We ran PBE on orthorhombic AuHO2 (Pmn21) (remark: doubtful: the cell's symmetry or starting geometry may have kept it from a lower structure) and found that its volume is 10.4 Å³/atom.
When orthorhombic CGeSiSn (Pmn21) (-1% strain applied along the [001] axis) is calculated with LDA, the volume is 17.5 Å³/atom.
We ran PBE on rhombohedral AgF2Li (R-3m) and found that its electron effective mass is 1.05 m_e.
When trigonal ordered In0.5Ga0.5Se0.5Te0.5 (P-3m1) ((0001) biaxial strain, ε = -1%) is calculated with MACE-MPA-0+D3(BJ) (machine-learned potential) (remark: without LO-TO splitting), the highest zone-center phonon is 254 cm-1.
When MnCoNi (I4mm) is calculated with MACE-MPA-0 (machine-learned potential), the shear modulus (Hill average) is 84.49 GPa, the Young's modulus (Hill average) is 200.6 GPa, the elastic constant C11 is 220.6 GPa, the elastic constant C12 is -11.59 GPa, the elastic constant C13 is 87.52 GPa and the elastic constant C33 is 230.9 GPa.
We ran r2SCAN on rhombohedral AlGa2O6Sc (R3) and found that its hole mass (harmonic mean over directions) is 1.898 m_e, its shear modulus (Hill average) is 101.9 GPa, its Young's modulus (Hill average) is 264.5 GPa, its elastic constant C11 is 394.3 GPa and its elastic constant C12 is 180.2 GPa.
When trigonal Ca3SSi (P3m1) is calculated with PET-OMat-S (machine-learned potential) (remark: without LO-TO splitting), the highest zone-center phonon is 312 cm-1.
We ran PBEsol on monoclinic P4PdZn (Pc) and found that its shortest distance from P to its first shell of neighbours is 2.209 Å and its longest distance from P to its first shell of neighbours is 2.440 Å.